{"compound": "CaCd3I8", "space_group": "R-3m", "method": "r2SCAN+rVV10", "V/N [Å3/atom]": 37.1}